First-principles data

LuPb2 (I4/mmm), (100) surface, 5.8 Å film / r2SCAN meta-GGA / average nearest-neighbor distance 3.172 Å / slab thickness between the outermost nuclei 3.608 Å / shortest interatomic contact 3.157 Å
Cu3Si, (0001) surface slab, about 8 Å thick, with palladium in place of the outermost copper / HSE06 hybrid DFT (remark: doubtful) / WF 4.9 eV
NbRhAl2 (P4/mmm), (110) surface, 8.3 Å film / HSE06 hybrid DFT / WF 4.3 eV
TaHfGe (P4/nmm, tetragonal) / PET-MAD-S 1.6 (machine-learned potential) / lowest optical phonon frequency at Γ (imaginary shown as negative) 81.66 cm-1
PtAcI, two-dimensional (2D) nanosheet / HSE06 hybrid DFT / calculated width of the largest electronic gap close to EF 1.008 eV / calculated highest occupied to lowest unoccupied eigenvalue gap 1.008 eV
IrNbMg2 (F-43m, cubic) / PET-OMat-S (machine-learned potential) / lowest optical phonon frequency at Γ (imaginary shown as negative) 132.3 cm-1
Cd2MgSTe2 (Cm, monoclinic) / DD-RSH-CAM / calculated width of the largest electronic gap close to EF 2.115 eV / calculated highest occupied to lowest unoccupied eigenvalue gap 2.115 eV
BaNiCu2 (R3m) / DFT (PBEsol) / bulk modulus K 65 GPa